{"compound": "Nb₃B", "space_group": "Pm-3n", "method": "r²SCAN", "density [g/cm³]": 7.93, "energy above competing phases [meV/atom]": 639, "cohesive energy [eV/atom]": 6.18, "states at Fermi level [per eV per atom]": 1.25}
{"compound": "Cd₂Ba₆Li₂S₉", "space_group": "P-3m1", "method": "r2SCAN+rVV10", "density [g/cm³]": 4.20, "energy above competing phases [meV/atom]": 84, "cohesive energy [eV/atom]": 4.36}
{"compound": "SnTi₃", "space_group": "Cmcm", "experimental value": "SnTi3 (P63/mmc): density = 6 g/cm³", "method": "r²SCAN", "density [g/cm³]": 6.12, "states at Fermi level [per eV per atom]": 0.84}
{"compound": "Os₆HfGd₂", "space_group": "R-3m", "method": "r²SCAN", "density [g/cm³]": 17.18, "energy above competing phases [meV/atom]": 75, "cohesive energy [eV/atom]": 7.28, "states at Fermi level [per eV per atom]": 0.74}
{"compound": "WOsB6", "space_group": "Imm2", "method": "PBE", "density [g/cm³]": 10.63, "energy above competing phases [meV/atom]": 25, "cohesive energy [eV/atom]": 7.02, "states at Fermi level [per eV per atom]": 0.19}
{"compound": "HgHf", "space_group": "Pm-3m", "method": "r²SCAN", "density [g/cm³]": 15.17, "energy above competing phases [meV/atom]": 85, "cohesive energy [eV/atom]": 3.45, "states at Fermi level [per eV per atom]": 0.12}
{"compound": "Re₂V₂Sr₃O₁₂", "space_group": "P4mm", "method": "r2SCAN+U", "density [g/cm³]": 6.64, "states at Fermi level [per eV per atom]": 0.401}
{"compound": "beta-BiKSe₂", "method": "r²SCAN", "density [g/cm³]": 5.51, "energy above competing phases [meV/atom]": -59, "cohesive energy [eV/atom]": 2.97}
{"compound": "C₂H₂N₃Cl", "space_group": "P2₁", "method": "r2SCAN+D4", "density [g/cm³]": 1.63, "energy above competing phases [meV/atom]": 465}
{"compound": "Ca(OH)2", "space_group": "P21/c", "experimental value": "Ca(OH)2 (P-3m1): density = 2.23 g/cm³ (298 K), cohesive energy = 4.3487 eV per atom (298 K, enthalpy of atomisation at 298.15 K)", "method": "r2SCAN+rVV10", "density [g/cm³]": 2.65, "energy above competing phases [meV/atom]": 12, "cohesive energy [eV/atom]": 4.56}
{"compound": "Pd₅BaSb₃", "space_group": "Cmcm", "system": "treated as non-magnetic", "method": "r²SCAN", "density [g/cm³]": 8.79, "cohesive energy [eV/atom]": 4.05, "states at Fermi level [per eV per atom]": 0.40}
{"compound": "LaIrAl2", "space_group": "Cmcm", "method": "r²SCAN", "density [g/cm³]": 7.64, "cohesive energy [eV/atom]": 5.43, "states at Fermi level [per eV per atom]": 0.707}
{"compound": "vanadium triiodide", "space_group": "P-1", "experimental value": "VI3 (hexagonal, R-3): density = 5140 kg/m³", "method": "r2SCAN+U+rVV10", "density [g/cm³]": 5.09, "energy above competing phases [meV/atom]": -5}
{"compound": "As₂S", "space_group": "P-1", "method": "r2SCAN+rVV10", "density [g/cm³]": 4.10, "cohesive energy [eV/atom]": 3.10}
{"compound": "η-Ta₂N₃", "method": "PBE", "density [g/cm³]": 13.30, "cohesive energy [eV/atom]": 7.44, "states at Fermi level [per eV per atom]": 0.30}
{"compound": "LuSc2Ni4Sb3", "space_group": "P3m1", "method": "PBE", "density [g/cm³]": 7.87, "energy above competing phases [meV/atom]": 85, "cohesive energy [eV/atom]": 4.66, "states at Fermi level [per eV per atom]": 0.23}
{"compound": "K2NiP2", "space_group": "Cmcm", "method": "r²SCAN", "density [g/cm³]": 2.71, "cohesive energy [eV/atom]": 3.21}
{"compound": "BeCaO₂", "space_group": "Pna2₁", "method": "r²SCAN", "density [g/cm³]": 3.10, "energy above competing phases [meV/atom]": 172, "cohesive energy [eV/atom]": 5.82}
{"compound": "Fe₂OCl₄", "space_group": "Cmc2₁", "method": "r2SCAN+U+rVV10", "density [g/cm³]": 2.94, "energy above competing phases [meV/atom]": 79}
{"compound": "potassium permanganate", "space_group": "C2/c", "system": "treated as non-magnetic", "experimental value": "KMnO4 (Pnma): density = 2.7032 g/cm³ (printed as specific gravity), cohesive energy = 2203.8 kJ/mol (enthalpy of atomisation at 298.15 K)", "method": "r²SCAN", "density [g/cm³]": 2.83, "cohesive energy [eV/atom]": 4.13}
{"compound": "Co₂LuB₂", "space_group": "I4/mmm", "method": "r²SCAN", "density [g/cm³]": 9.47, "energy above competing phases [meV/atom]": -25, "cohesive energy [eV/atom]": 5.77, "states at Fermi level [per eV per atom]": 0.31}
{"compound": "ScWO4", "space_group": "C2/m", "method": "r²SCAN", "density [g/cm³]": 7.04, "energy above competing phases [meV/atom]": 13, "cohesive energy [eV/atom]": 6.80}
{"compound": "Sr6NiZnSn", "space_group": "Immm", "method": "r²SCAN", "density [g/cm³]": 3.94, "cohesive energy [eV/atom]": 2.46, "states at Fermi level [per eV per atom]": 0.648}
{"compound": "Ag₃OsHo₄", "space_group": "Im-3m", "method": "r²SCAN", "density [g/cm³]": 11.17, "energy above competing phases [meV/atom]": 58, "states at Fermi level [per eV per atom]": 0.72}
{"compound": "KRe3O2N4", "space_group": "Cm", "method": "r2SCAN+rVV10", "density [g/cm³]": 8.11, "energy above competing phases [meV/atom]": 28, "cohesive energy [eV/atom]": 5.71}
{"compound": "IOCl₅", "space_group": "Cm", "method": "r2SCAN+D4", "density [g/cm³]": 2.27, "energy above competing phases [meV/atom]": 106}
{"compound": "double perovskite OsCrCa₂O₆", "method": "r²SCAN", "density [g/cm³]": 6.25, "cohesive energy [eV/atom]": 5.72}
{"compound": "Ni₃Mg₂O₈", "space_group": "R-3m", "system": "treated as non-magnetic", "method": "r2SCAN+U", "density [g/cm³]": 4.35}
{"compound": "HgCsOBr", "space_group": "Pnma", "method": "r2SCAN+rVV10", "density [g/cm³]": 6.35, "energy above competing phases [meV/atom]": 37, "cohesive energy [eV/atom]": 2.68}
{"compound": "Cu₂BaTe₂", "space_group": "I4/mmm", "method": "PBE", "density [g/cm³]": 6.59, "energy above competing phases [meV/atom]": 70, "cohesive energy [eV/atom]": 3.44}
{"compound": "CuCsTe₄", "space_group": "P2₁2₁2₁", "method": "r2SCAN+rVV10", "density [g/cm³]": 5.22, "energy above competing phases [meV/atom]": 47, "cohesive energy [eV/atom]": 2.85}
{"compound": "AcRu4Sb12", "space_group": "Im-3", "method": "r²SCAN", "density [g/cm³]": 8.48, "energy above competing phases [meV/atom]": -42, "cohesive energy [eV/atom]": 3.91, "states at Fermi level [per eV per atom]": 0.46}